Simulation summary

(100)-oriented MgMo9Zn7Al18Ge surface (P1, #1) by the study of adsorption in HSE06 (starting from r²SCAN's structures) => energy of nitrogen adsorption with the Heyd–Scuseria–Ernzerhof (HSE06) functional -1.36 eV